| compound | symmetry | theory | result | experiment |
|---|---|---|---|---|
| Mg2Cu | Fddd | r²SCAN | density 3.50 g/cm³; energy above competing phases -32 meV/atom; cohesive energy 2.53 eV/atom; states at Fermi level 0.28 per eV per atom | - |
| Sn3PtIr2Y3 | P-62m | r²SCAN | density 10.44 g/cm³; cohesive energy 5.66 eV/atom; states at Fermi level 0.445 per eV per atom | - |
| 6R-TaS2 | R3m | rev-vdW-DF2 | density 7.06 g/cm³; energy above competing phases 6 meV/atom; states at Fermi level 0.56 per eV per atom | TaS2 (phase not stated): density 6.86 g/cm³ |
| cubic BaZrO3 | Pm-3m | r²SCAN | density 6.17 g/cm³; energy above competing phases -52 meV/atom; cohesive energy 6.83 eV/atom | density 6.26 g/cm³ (cubic, theoretical (X-ray) density) |
| NiNdBN | P4/nmm | r²SCAN | density 7.63 g/cm³; energy above competing phases -30 meV/atom; states at Fermi level 0.37 per eV per atom | - |
| Pt2Ra | P6/mmm | GGA-PBE | density 12.37 g/cm³; cohesive energy 4.78 eV/atom; states at Fermi level 0.18 per eV per atom | - |
| VMgLiO4 | Cmcm | r2SCAN+rVV10 | density 3.27 g/cm³; energy above competing phases -5 meV/atom; cohesive energy 5.59 eV/atom | - |
| ZnAg2SiO4 | I-4 | r2SCAN+rVV10 | density 6.08 g/cm³; energy above competing phases 8 meV/atom; cohesive energy 4.66 eV/atom | - |
| YNiSi | Pnma | GGA-PBE | density 5.67 g/cm³; energy above competing phases -25 meV/atom; cohesive energy 5.33 eV/atom; states at Fermi level 0.60 per eV per atom | - |
| PaAsO | P4/nmm | r²SCAN | density 10.33 g/cm³; energy above competing phases 10 meV/atom; cohesive energy 6.42 eV/atom; states at Fermi level 0.22 per eV per atom | - |
| Bi2Ag3Na3 | R-3m | r2SCAN+rVV10 | density 6.47 g/cm³; energy above competing phases 42 meV/atom; cohesive energy 2.48 eV/atom | - |
| La2O6S | C2/c | r²SCAN | density 5.44 g/cm³; energy above competing phases -121 meV/atom; cohesive energy 6.05 eV/atom | density 5.58 g/cm³ (X-ray density) |
| YOBr | Pmmn | rev-vdW-DF2 | density 4.33 g/cm³ | - |
| Mg2LiSi | Fm-3m | GGA-PBE | density 1.92 g/cm³; energy above competing phases 145 meV/atom; cohesive energy 2.33 eV/atom; states at Fermi level 0.50 per eV per atom | - |
| chalcopyrite MgSiAs2 | I-42d | r²SCAN | density 3.59 g/cm³; energy above competing phases -21 meV/atom; cohesive energy 3.45 eV/atom | - |
| CaBe2Ge2-type Ni2LaAs2 | - | r²SCAN | density 7.92 g/cm³; cohesive energy 4.72 eV/atom; states at Fermi level 0.38 per eV per atom | - |